{"formula": "Zn5HfSc2", "sg": "No. 139", "xc": "DFT (r2SCAN)", "ε′(633 nm)": 2.2, "absorptive part ε2 of the complex permittivity for 633 nm light": 23}
{"formula": "Ni3Co4", "sg": "No. 176", "xc": "DFT (r2SCAN)", "Co 3d PDOS at EF (states/eV/Co atom)": 0.59, "Ni 3d PDOS at EF (states/eV/Ni atom)": 0.70}